DFT results

PBEsol on r2SCAN geometries predicts that the model's 37 O atoms bonded to four Hf in the amorphous HfO2 in a stack of amorphous HfO2 layer between (111)-oriented TiN electrodes with an additional 5.2 oxygen atoms per square nanometre (remark: atoms' shifts narrowly missed their lab check; one small model of the interface; the stack has a lower, rebuilt form; the shift's zero is unsure by a few tenths of an eV) has an average initial-state O 1s binding energy minus the mean value in the amorphous HfO2 layer 3–5.5 Å from the metal of 0.12 eV, a minimum initial-state ΔE_B(O 1s) relative to the mean E_B at 3–5.5 Å from the metal in amorphous HfO2 of -0.60 eV and a maximum O 1s initial-state CLS with respect to the average line position 3–5.5 Å from the metal in a-HfO2 of 0.56 eV. r²SCAN gives the 12 O atoms (those within 4 Å of the defect) at interstitial H (charge -1; as H on metal; nearest metals In at 1.9 Å, In at 2.0 Å, Zn at 2.7 Å, Ga at 2.9 Å and In at 3.4 Å) in amorphous oxide with a metal composition of In:Ga:Zn = 3:1:1 (remark: not checked against measurements; a learned potential made the glass; usually not the lowest form at this charge; without the cell's charged background, about 0.2 eV higher per unit of positive charge) a mean initial-state O 1s core-level shift (CLS) in binding energy vs. the same atoms without the defect of -0.06 eV. r²SCAN predicts that the 14 O atoms (those within 4 Å of the defect) at an O vacancy holding one H (charge -1; as H on metal; the missing O was bonded to 2 In, 1 Ga and 1 Zn; nearest metals In at 1.7 Å, Ga at 2.0 Å, In at 2.4 Å, Zn at 2.7 Å and Zn at 3.4 Å) in low-density amorphous structure of InGaZnO4 at 4.75 grams per cubic centimetre (remark: not checked against measurements; a learned potential made the glass; it may ionize in a larger cell; metals trap two of the electrons, and in HSE06 such forms are almost never as stable as charge +1; without the cell's charged background, about 0.2 eV higher per unit of positive charge) has a mean initial-state O 1s core-level shift (CLS) in binding energy vs. the same atoms without the defect of -0.06 eV. r²SCAN predicts that the 10 non-hydroxyl O atoms (those within 4 Å of the defect) at interstitial H (charge -1; as a hydroxyl; nearest metals Zn at 2.5 Å, Zn at 2.5 Å, In at 2.7 Å, Ga at 2.7 Å and Zn at 3.2 Å) in amorphous oxide with a metal composition of In:Ga:Zn = 2:1:3 (remark: not checked against measurements; a learned potential made the glass; it may ionize in a larger cell; metals trap two of the electrons, and in HSE06 such forms are almost never as stable as charge +1; without the cell's charged background, about 0.2 eV higher per unit of positive charge) has a mean initial-state O 1s core-level shift (CLS) in binding energy vs. the same atoms without the defect of -0.16 eV. r²SCAN predicts that the 12 non-hydroxyl O atoms (those within 4 Å of the defect) at interstitial H (charge -1; as a hydroxyl; nearest metals Ga at 2.2 Å, In at 2.6 Å, Ga at 2.8 Å, Ga at 2.8 Å and Ga at 3.1 Å) in amorphous ternary oxide containing indium and gallium in a mole ratio of 1 to 5 (remark: not checked against measurements; a learned potential made the glass; metals trap two of the electrons, and in HSE06 such forms are almost never as stable as charge +1; includes a lasting rearrangement of the glass; without the cell's charged background, about 0.2 eV higher per unit of positive charge) has a mean initial-state O 1s core-level shift (CLS) in binding energy vs. the same atoms without the defect of -0.07 eV. r²SCAN gives the 11 O atoms (those within 4 Å of the defect) at an O vacancy (charge +2; the missing O was bonded to 2 Ga and 1 Zn; nearest metals Ga at 2.0 Å, Zn at 2.5 Å, Zn at 3.1 Å, Ga at 3.2 Å and Zn at 3.4 Å) in amorphous In-Ga-Zn oxide (In:Ga:Zn = 1:3:6) (remark: not checked against measurements; a learned potential made the glass; includes a lasting rearrangement of the glass; without the cell's charged background, about 0.2 eV higher per unit of positive charge) a mean initial-state O 1s core-level shift (CLS) in binding energy vs. the same atoms without the defect of 0.38 eV. r²SCAN predicts that the 13 O atoms (those within 4 Å of the defect) at an O vacancy holding one H (charge -1; as H on metal; the missing O was bonded to 5 Zn; nearest metals Zn at 1.8 Å, Zn at 1.9 Å, Zn at 2.1 Å, Zn at 2.2 Å and Zn at 2.3 Å) in amorphous ternary oxide containing indium and zinc in a mole ratio of 1 to 2 (remark: not checked against measurements; a learned potential made the glass; it may ionize in a larger cell; metals trap two of the electrons, and in HSE06 such forms are almost never as stable as charge +1; without the cell's charged background, about 0.2 eV higher per unit of positive charge) has a mean initial-state O 1s core-level shift (CLS) in binding energy vs. the same atoms without the defect of -0.04 eV. r²SCAN predicts that the 12 non-hydroxyl O atoms (those within 4 Å of the defect) at interstitial H (charge +1; as a hydroxyl; nearest metals Zn at 2.4 Å, In at 2.6 Å, Zn at 2.7 Å, In at 2.7 Å and In at 2.8 Å) in amorphous ternary oxide containing indium and zinc in a mole ratio of 5 to 1 (remark: not checked against measurements; a learned potential made the glass; without the cell's charged background, about 0.2 eV higher per unit of positive charge) has a mean initial-state O 1s core-level shift (CLS) in binding energy vs. the same atoms without the defect of 0.11 eV. r²SCAN predicts that the 13 O atoms (those within 4 Å of the defect) at an O vacancy holding one H (charge -1; as H on metal; the missing O was bonded to 3 In and 1 Zn; nearest metals In at 1.8 Å, In at 2.1 Å, Zn at 2.2 Å, In at 2.3 Å and Ga at 3.2 Å) in amorphous oxide with a metal composition of In:Ga:Zn = 2:1:1 (remark: not checked against measurements; a learned potential made the glass; it may ionize in a larger cell; metals trap two of the electrons, and in HSE06 such forms are almost never as stable as charge +1; without the cell's charged background, about 0.2 eV higher per unit of positive charge) has a mean initial-state O 1s core-level shift (CLS) in binding energy vs. the same atoms without the defect of 0.00 eV. r²SCAN gives the 9 non-hydroxyl O atoms (those within 4 Å of the defect) at interstitial H (charge -1; as a hydroxyl; nearest metals Ga at 2.5 Å, Zn at 2.6 Å, Ga at 2.7 Å, Zn at 2.7 Å and Zn at 2.9 Å) in amorphous ternary oxide containing gallium and zinc in a mole ratio of 2 to 1 (remark: not checked against measurements; a learned potential made the glass; metals trap two of the electrons; includes a lasting rearrangement of the glass; without the cell's charged background, about 0.2 eV higher per unit of positive charge) a mean initial-state O 1s core-level shift (CLS) in binding energy vs. the same atoms without the defect of -0.23 eV. r²SCAN gives the 11 O atoms (those within 4 Å of the defect) at an O vacancy (charge 0; the missing O was bonded to 4 In; nearest metals In at 1.8 Å, In at 1.9 Å, In at 2.2 Å, In at 2.9 Å and In at 3.5 Å) in amorphous In2O3 (remark: not checked against measurements; a learned potential made the glass; it may ionize in a larger cell) a mean initial-state O 1s core-level shift (CLS) in binding energy vs. the same atoms without the defect of 0.06 eV. r²SCAN gives the 15 O atoms (those within 4 Å of the defect) at an O vacancy holding one H (charge -1; as H on metal; the missing O was bonded to 1 In and 2 Ga; nearest metals In at 1.5 Å, Ga at 2.1 Å, Ga at 2.1 Å, In at 3.2 Å and Ga at 3.4 Å) in amorphous ternary oxide containing indium and gallium in a mole ratio of 2 to 1 (remark: not checked against measurements; a learned potential made the glass; the structure isn't a minimum in HSE06; it may ionize in a larger cell; metals trap two of the electrons, and in HSE06 such forms are almost never as stable as charge +1; without the cell's charged background, about 0.2 eV higher per unit of positive charge) a mean initial-state O 1s core-level shift (CLS) in binding energy vs. the same atoms without the defect of -0.08 eV. r²SCAN gives the 15 O atoms (those within 4 Å of the defect) at an O vacancy holding one H (charge -1; as H on metal; the missing O was bonded to 1 In, 1 Ga and 1 Zn; nearest metals Ga at 1.5 Å, In at 1.8 Å, Zn at 2.3 Å, In at 3.4 Å and Ga at 3.6 Å) in amorphous oxide with a metal composition of In:Ga:Zn = 1:4:1 (remark: not checked against measurements; a learned potential made the glass; metals trap two of the electrons, and in HSE06 such forms are almost never as stable as charge +1; without the cell's charged background, about 0.2 eV higher per unit of positive charge) a mean initial-state O 1s core-level shift (CLS) in binding energy vs. the same atoms without the defect of -0.13 eV. r²SCAN gives the 20 non-hydroxyl O atoms (those within 4 Å of the defect) at an O vacancy holding two H (charge +2; as one H on metal and a hydroxyl; the missing O was bonded to 2 Ga and 1 Zn; nearest metals Ga at 1.9 Å, Ga at 1.9 Å, Ga at 2.9 Å, Zn at 3.0 Å and Zn at 3.3 Å) in amorphous Ga-Zn oxide (Ga:Zn = 1:2) (remark: not checked against measurements; a learned potential made the glass; without the cell's charged background, about 0.2 eV higher per unit of positive charge) a mean initial-state O 1s core-level shift (CLS) in binding energy vs. the same atoms without the defect of 0.16 eV. r²SCAN predicts that the 11 O atoms (those within 4 Å of the defect) at interstitial H (charge -1; as H on metal; nearest metals Zn at 1.6 Å, Zn at 1.7 Å, In at 2.9 Å, In at 2.9 Å and Zn at 3.0 Å) in amorphous oxide with a metal composition of In:Ga:Zn = 1:1:4 (remark: not checked against measurements; a learned potential made the glass; usually not the lowest form at this charge; without the cell's charged background, about 0.2 eV higher per unit of positive charge) has a mean initial-state O 1s core-level shift (CLS) in binding energy vs. the same atoms without the defect of 0.03 eV. r²SCAN gives the 12 O atoms (those within 4 Å of the defect) at interstitial H (charge -1; as H on metal; nearest metals Ga at 1.6 Å, In at 2.4 Å, In at 3.1 Å, In at 3.3 Å and Ga at 3.6 Å) in amorphous In-Ga oxide (In:Ga = 3:1) (remark: not checked against measurements; a learned potential made the glass; usually not the lowest form at this charge; includes a lasting rearrangement of the glass; without the cell's charged background, about 0.2 eV higher per unit of positive charge) a mean initial-state O 1s core-level shift (CLS) in binding energy vs. the same atoms without the defect of 0.02 eV. r²SCAN predicts that the 13 non-hydroxyl O atoms (those within 4 Å of the defect) at interstitial H (charge +1; as a hydroxyl; nearest metals Zn at 2.3 Å, Zn at 2.4 Å, Zn at 2.5 Å, Zn at 2.8 Å and In at 3.3 Å) in amorphous ternary oxide containing indium and zinc in a mole ratio of 1 to 3 (remark: not checked against measurements; a learned potential made the glass; includes a lasting rearrangement of the glass; without the cell's charged background, about 0.2 eV higher per unit of positive charge) has a mean initial-state O 1s core-level shift (CLS) in binding energy vs. the same atoms without the defect of 0.09 eV. r²SCAN gives the 12 O atoms (those within 4 Å of the defect) at an O vacancy holding one H (charge -1; as H on metal; the missing O was bonded to 2 In and 2 Ga; nearest metals Ga at 1.6 Å, In at 2.1 Å, Ga at 2.2 Å, In at 2.8 Å and Zn at 3.4 Å) in amorphous oxide with a metal composition of In:Ga:Zn = 3:2:1 (remark: not checked against measurements; a learned potential made the glass; it may ionize in a larger cell; metals trap two of the electrons, and in HSE06 such forms are almost never as stable as charge +1; without the cell's charged background, about 0.2 eV higher per unit of positive charge) a mean initial-state O 1s core-level shift (CLS) in binding energy vs. the same atoms without the defect of -0.07 eV. r²SCAN gives the 16 O atoms (those within 4 Å of the defect) at an O vacancy with one H 2.2 Å away (charge -1; as H on metal; the missing O was bonded to 1 Ga and 3 Zn; the metals nearest to the vacant site are Ga at 1.5 Å, Zn at 1.7 Å, Zn at 1.8 Å, Zn at 2.0 Å and Ga at 3.3 Å) in amorphous Ga-Zn oxide (Ga:Zn = 1:1) (remark: not checked against measurements; a learned potential made the glass; metals trap two of the electrons; without the cell's charged background, about 0.2 eV higher per unit of positive charge) a mean initial-state O 1s core-level shift (CLS) in binding energy vs. the same atoms without the defect of -0.01 eV. r²SCAN predicts that the 12 O atoms (those within 4 Å of the defect) at an O vacancy (charge +2; the missing O was bonded to 3 In; nearest metals In at 1.9 Å, In at 2.2 Å, In at 2.5 Å, In at 3.0 Å and In at 3.2 Å) in amorphous ternary oxide containing indium and zinc in a mole ratio of 2 to 1 (remark: not checked against measurements; a learned potential made the glass; without the cell's charged background, about 0.2 eV higher per unit of positive charge) has a mean initial-state O 1s core-level shift (CLS) in binding energy vs. the same atoms without the defect of 0.04 eV. r²SCAN predicts that the 12 O atoms (those within 4 Å of the defect) at an O vacancy holding one H (charge +1; as H on metal; the missing O was bonded to 3 Ga; nearest metals Ga at 1.7 Å, Ga at 2.3 Å, Ga at 2.5 Å, Ga at 2.9 Å and Ga at 3.3 Å) in amorphous ternary oxide containing gallium and zinc in a mole ratio of 5 to 1 (remark: not checked against measurements; a learned potential made the glass; without the cell's charged background, about 0.2 eV higher per unit of positive charge) has a mean initial-state O 1s core-level shift (CLS) in binding energy vs. the same atoms without the defect of 0.10 eV. r²SCAN gives the 17 O atoms (those within 4 Å of the defect) at an O vacancy holding two H (charge 0; as two H on metals; the missing O was bonded to 2 In and 1 Ga; nearest metals In at 1.8 Å, In at 2.1 Å, Ga at 2.9 Å, In at 3.2 Å and In at 3.5 Å) in amorphous In-Ga-Zn oxide (In:Ga:Zn = 10:1:1) (remark: not checked against measurements; a learned potential made the glass) a mean initial-state O 1s core-level shift (CLS) in binding energy vs. the same atoms without the defect of 0.00 eV. r²SCAN predicts that the 11 O atoms (those within 4 Å of the defect) at interstitial H (charge -1; as H on metal; nearest metals Zn at 1.6 Å, Zn at 1.7 Å, Zn at 2.8 Å, Zn at 3.1 Å and Zn at 3.2 Å) in amorphous ternary oxide containing gallium and zinc in a mole ratio of 1 to 5 (remark: not checked against measurements; a learned potential made the glass; usually not the lowest form at this charge; includes a lasting rearrangement of the glass; without the cell's charged background, about 0.2 eV higher per unit of positive charge) has a mean initial-state O 1s core-level shift (CLS) in binding energy vs. the same atoms without the defect of 0.01 eV. r²SCAN gives the 13 non-hydroxyl O atoms (those within 4 Å of the defect) at interstitial H (charge -1; as a hydroxyl; nearest metals Ga at 2.5 Å, Ga at 2.5 Å, Ga at 2.5 Å, Ga at 2.6 Å and In at 2.8 Å) in amorphous ternary oxide containing indium and gallium in a mole ratio of 1 to 2 (remark: not checked against measurements; a learned potential made the glass; metals trap two of the electrons, and in HSE06 such forms are almost never as stable as charge +1; includes a lasting rearrangement of the glass; without the cell's charged background, about 0.2 eV higher per unit of positive charge) a mean initial-state O 1s core-level shift (CLS) in binding energy vs. the same atoms without the defect of 0.03 eV.